Computed values

Y3Ag2In (P4/mmm, No. 123) / SevenNet-l3i5 (machine-learned potential) / mean atomic volume 25.3 Å³/atom